{"formula": "Mo(NtBu)2(NMe2)2 adsorbed on bare TiN(100)", "case": "coverage 0.56 per nm², intact", "xc": "r2SCAN+rVV10", "remark": "this method missed its lab check", "adsorption energy (negative if bound) [eV]": -4.38}
{"formula": "Mn at the Σ9 (221)[1-10] symmetric tilt grain boundary in fcc Ir", "case": "one solute atom per 0.89 nm²", "xc": "r2SCAN", "remark": "only its sign was checked against measurements", "Rice-Wang change in the work of separation per solute atom (negative if embrittling) (solute at its most stable site on either fracture surface) [eV]": -0.44, "change in the work of separation per area (solute at its most stable site on either fracture surface) [J/m²]": -0.08}
{"formula": "atomic Si adsorbed on Co/Si-terminated CoSi(100) precovered with 16.2 Si per nm²", "case": "1.17 nm² cell", "xc": "rev-vdW-DF2", "remark": "the surface itself rearranges; the layer rearranges into a lower form than its reference; the layer is metastable", "shortest bond from adsorbate Si to surface Si [Å]": 2.41}
{"formula": "amorphous Al2O3 with 7.2 OH per nm²", "case": "reaction PhCOOH → C7H5O2* + H* (by O-H scission; PhCOOH = benzoic acid), 1.11 nm² cell", "xc": "ωB97M-V//r2SCAN+rVV10", "remark": "r2SCAN+rVV10 missed its lab check on barriers; one patch of a glass that a learned potential made; other bonds change too; the slab has a lower form", "transition-state energy (relative to the separated reactants) [eV]": -1.29}
{"formula": "Mo(110) with half a monolayer of O adsorbed at three-fold hollows in a (2×1) pattern", "case": "surface Mo atom (bonded to O and 10 Mo, and to O of the adsorbate; 1.1 Å below the adsorbate-free surface's top heavy atom; one of 3 alike) beside intact adsorbed RuO4, coverage 0.89 per nm²", "xc": "r2SCAN+rVV10", "remark": "partly dissociated, with a bond stretched by over 18%; at best metastable, as a reacted form is lower; a bond of the surface opens", "bond length Mo-O [Å]": 2.04, "shortest bond length Mo-Mo [Å]": 2.61, "longest bond length Mo-Mo [Å]": 3.24, "bond length Mo-O (to the adsorbate) [Å]": 2.25}
{"formula": "beta-gallium(III) oxide", "sg": "C2/m, no. 12", "case": "Ga_i, in its lowest form at each charge", "xc": "DD-r2SCAN", "remark": "not checked against measurements", "transition level above valence band (+3/+1) [eV]": 4.39, "pressure coefficient of the transition level's height above the valence band (+3/+1) [meV/GPa]": 8, "pressure coefficient of the transition level's depth below the conduction band (+3/+1) [meV/GPa]": 36}
{"formula": "alpha-quartz SiO2", "sg": "P3221", "case": "F on O's site next to F on O's site, charge +1, spin 1/2, about C1 symmetry, nucleus: O with 2 Si at 1.59 to 1.63 Å, 1.59 Å from the atom with the most spin, the lower in isotropic coupling's size of 2 such", "xc": "r2SCAN on HSE06 geometries", "remark": "this charge is never the stable one", "quadrupole coupling eQVzz/h of ¹⁷O [MHz]": -5.35, "net spin on the atom (in its Voronoi cell) [electrons]": 0.048}
{"formula": "gas-phase ligand exchange between HfF4 and Al(CH3)2Cl to form HfClF3 and Al(CH3)2F", "xc": "collision-limit rate theory on CCSD(T)//ωB97X-D3(BJ)", "remark": "not checked against measurements; no saddle was found, and the real rate may be far lower; the pair may be trapped as a complex", "log10 of an upper bound on the rate constant in cm³ molecule⁻¹ s⁻¹ (100 °C, high-pressure limit)": -9.6, "log10 of an upper bound on the rate constant in cm³ molecule⁻¹ s⁻¹ (200 °C, high-pressure limit)": -9.5, "log10 of an upper bound on the rate constant in cm³ molecule⁻¹ s⁻¹ (300 °C, high-pressure limit)": -9.5, "log10 of an upper bound on the rate constant in cm³ molecule⁻¹ s⁻¹ (400 °C, high-pressure limit)": -9.5}
{"formula": "the reaction Ru(CH2CHCHCH2)(PhEt)* + O* → Ru(CH2CHCHCH2)* + cyclo[C(CH2CH3)CH(O)CHCHCHCH]* on Ru(10-11)", "case": "PhEt: ethylbenzene", "xc": "optB88-vdW//rev-vdW-DF2", "remark": "the same calculation in rev-vdW-DF2 missed its lab check; a lower path, on which other bonds change too, may exist; further bonds break past the saddle", "activation barrier from the separately adsorbed reactants [eV]": 3.42}
{"formula": "In2O3 with an amorphous structure", "case": "O atom (bonded to 5 In; to 4 In without the defect; 2.76 Å from the defect) at an O vacancy holding one H (charge +1; as H on metal; the missing O was bonded to 3 In; nearest metals In at 1.9 Å, In at 2.3 Å, In at 2.4 Å, In at 3.4 Å and In at 4.0 Å)", "xc": "LAK on r2SCAN geometries", "remark": "such values missed their lab check; a learned potential made the glass", "quadrupole coupling C_Q of ¹⁷O [MHz]": -0.92}
{"formula": "aqueous [MnCl(H2O)5]⁺", "case": "octahedral, sextet", "xc": "B3LYP-D4/C-PCM with no outer waters", "bond length from Mn to Cl [Å]": 2.417, "shortest bond length from Mn to water [Å]": 2.240, "longest bond length from Mn to water [Å]": 2.262}
{"formula": "O_i in a-In-Ga-Zn-O (In:Ga:Zn = 2:1:1)", "case": "charge -1, with O bonded to Ga at 1.91 Å, Zn at 1.98 Å, Zn at 2.06 Å, Ga at 2.18 Å", "xc": "r2SCAN", "remark": "a learned potential made the glass", "Bader charge of that O [e]": -1.17}
{"formula": "monoclinic Al7BN8", "sg": "Cm, no. 8", "case": "Cl_i, an ordered alloy, in the growth that favours it most, with chemical potentials relative to the elements of -1.63 eV for Cl", "xc": "r2SCAN with HSE06 band edges", "remark": "a lower state may be missing; the host itself is unstable; the chemical potentials are unsure; the guest may have taken a host atom's site; not checked against measurements", "formation energy with Fermi level at valence band top (charge +2) [eV]": 0.81, "formation energy with Fermi level at valence band top (charge +1) [eV]": 2.16, "formation energy with Fermi level in mid gap [eV]": 4.70}
{"formula": "an isolated pair of neutral Fe and Br atoms", "case": "lowest electronic state found, spin-unrestricted", "xc": "scalar-relativistic Hartree-Fock", "remark": "unlike r2SCAN's", "net number of unpaired spins (1.6 Å apart)": 5, "net number of unpaired spins (1.8 Å apart)": 5, "net number of unpaired spins (2 Å apart)": 5}
{"formula": "isolated neutral F–Ti atom pair", "case": "lowest electronic state found, relative to the separate atoms", "xc": "scalar-relativistic ωB97M-V", "remark": "not checked against measurements", "interaction energy (0.4 Å apart) [eV]": 882.7, "interaction energy (0.45 Å apart) [eV]": 647.0, "interaction energy (0.5 Å apart) [eV]": 471.2, "interaction energy (0.6 Å apart) [eV]": 248.9, "interaction energy (0.7 Å apart) [eV]": 136.7, "interaction energy (0.8 Å apart) [eV]": 78.59}
{"formula": "HfZrO4", "sg": "Pc", "case": "Al on Hf's site next to a vacancy of O, polar orthorhombic phase, Hf and Zr in alternate (001) planes, charge 0, spin 1/2, on the O site with 2 Hf and 2 Zr at a mean 2.19 Å, about C1 symmetry, nucleus: Hf with 7 O at 2.07 to 2.25 Å, 3.77 Å from the atom with the most spin", "xc": "DD-PBE0 on HSE06 geometries", "net spin on the atom (in its Voronoi cell) [electrons]": 0.004}
{"formula": "the aqueous conversion of [Sn(NH2OH)(H2O)5]²⁺ (distorted pentagonal pyramidal, singlet, ligand bound by 1 O on N, protonated at amine N) to [Sn(NH2OH)(H2O)4]²⁺ (square pyramidal, singlet, ligand bound by 1 O on N, protonated at amine N)", "case": "balanced by liquid water; ligand, in any protonation state: hydroxylamine", "xc": "LC-ωPBE-D3(BJ)/SMD//B3LYP-D4 with no outer waters", "remark": "not checked against measurements", "standard Gibbs energy change at 25 °C [kJ/mol]": -9.9}
{"formula": "Si(100)-2×1:Cl, with a single Cl on every dimer atom", "case": "reaction BCl3 → BCl2* + Cl* (opening one of the surface's Si-Si bonds), 1.18 nm² cell, gas at 10 Pa", "xc": "transition-state theory on rev-vdW-DF2//r2SCAN+rVV10", "remark": "this method missed its lab check on sticking probabilities", "Arrhenius activation energy of the reaction from the adsorbed state (250 °C) [eV]": 2.67, "log10 of the rate constant of the reaction from the adsorbed state in s⁻¹ (250 °C)": -15.0, "log10 of the reverse rate constant in s⁻¹ (250 °C)": 3.7, "log10 of the forward rate per site in s⁻¹, ignoring the reverse reaction (250 °C)": -24.9}
{"formula": "yttrium-doped wurtzite AlN (4.17% of cation sites)", "case": "stress-free, one quasi-random Al46Y2N48 cell", "xc": "r2SCAN", "static permittivity perpendicular to c (at fixed strain)": 8.14, "static permittivity along c (at fixed strain)": 9.66}
{"formula": "aqueous conversion of [CuI(H2O)4]⁺ (square pyramidal, doublet) to [CuI(H2O)5]⁺ (octahedral, doublet)", "case": "balanced by liquid water", "xc": "PBE0-D3(BJ)/SMD//B3LYP-D4 with no outer waters", "remark": "not checked against measurements", "standard Gibbs energy change at 25 °C [kJ/mol]": 4.8}
{"formula": "the gas-phase dissociative ionization e⁻ + SnCl2(NEt2) → SnCl(NEt2) + Cl⁺ + 2 e⁻", "xc": "ωB97M-V//ωB97X-D3(BJ)", "remark": "not checked against measurements", "thermochemical threshold energy at 0 K [eV]": 15.26}
{"formula": "orthorhombic Mo2CoB2", "sg": "Immm, no. 71", "case": "r2SCAN structure, axes a < b < c", "xc": "r2SCAN + SOC + Boltzmann transport with a constant relaxation time", "remark": "the same calculation in r2SCAN missed its lab check on Hall coefficients for a constant mean free path", "ordinary weak-field Hall coefficient at 295 K (negative if electron-like) (field along a) [×10⁻¹⁰ m³/C]": 0.582, "ordinary weak-field Hall coefficient at 295 K (negative if electron-like) (field along b) [×10⁻¹⁰ m³/C]": -1.45, "ordinary weak-field Hall coefficient at 295 K (negative if electron-like) (field along c) [×10⁻¹⁰ m³/C]": 1.46, "ordinary weak-field Hall coefficient at 295 K (negative if electron-like) (averaged over directions) [×10⁻¹⁰ m³/C]": 0.198}
{"formula": "OH-terminated 4H-SiC(0001) (one OH per surface Si atom)", "case": "C atom (in C8H25HfN4; bonded to 3 H and N; one of 8 alike) of reacted Hf(NMe2)4 (turned into C8H25HfN4 (with H from the slab, on O)), coverage 1.02 per nm²", "xc": "HSE06 ΔSCF on r2SCAN+rVV10 geometries", "remark": "its lab check passed, but had no case like this; an idealized termination; other products may be lower", "core-level C 1s binding energy (from the vacuum level of the adsorbate-free surface, calibrated to one measured line) [eV]": 290.55, "core-level C 1s binding-energy shift (relative to the substrate's own line) [eV]": 2.70}
{"formula": "reaction CH3OH* + Cl* → CH3O* + HCl* on the W(110) surface", "xc": "harmonic transition-state theory on r2SCAN+rVV10//rev-vdW-DF2", "remark": "the same calculation in rev-vdW-DF2 missed its lab check on barriers", "log10 of the forward rate constant in s⁻¹ (200 °C, per site at unit coverages)": -1.2, "log10 of the forward rate constant in s⁻¹ (300 °C, per site at unit coverages)": 1.5, "log10 of the forward rate constant in s⁻¹ (400 °C, per site at unit coverages)": 3.5, "log10 of the backward rate constant in s⁻¹ (300 °C, per site at unit coverages)": 8.4}